First-principles data

At the PBEsol ΔSCF on HSE06 geometries level, a Si atom (bonded to 4 O at 1.60 to 1.65 Å; 3.4 Å from the defect's centre; 2.3 Å into the amorphous SiO2 from the interface) at interstitial H (charge +1; 2.0 Å into the amorphous SiO2 from the interface) in a stack of a-Hf₀.₅Zr₀.₅O₂/a-SiO₂ stack (remark: atoms' shifts narrowly missed their lab check; one small model of the interface; the frozen core made Si's shifts 12% too large in test molecules) shows a ΔBE(Si 2p), final-state component, w.r.t. avg. BE inside defect-free a-SiO₂ of -0.24 eV.
At the r2SCAN level, a Ga atom (bonded to 4 O; 2.41 Å from the defect) at an O vacancy with one H 3.0 Å away (charge -1; as H on metal; the missing O was bonded to 2 Ga and 1 Zn; the metals nearest to the vacant site are Zn at 1.8 Å, In at 2.0 Å, In at 2.5 Å, Ga at 3.3 Å and Ga at 3.5 Å) in amorphous In-Ga-Zn oxide (In:Ga:Zn = 2:3:1) (remark: not checked against measurements; a learned potential made the glass; metals trap two of the electrons, and in HSE06 such forms are almost never as stable as charge +1; includes a lasting rearrangement of the glass; without the cell's charged background, about 0.2 eV higher per unit of positive charge; with the core hole its sign may differ) shows an initial-state chemical shift of the Ga 1s binding energy from its mean in the defect-free film of 0.16 eV and a Ga 1s binding energy shift in the initial-state approximation, relative to the same atom without the defect of 0.12 eV.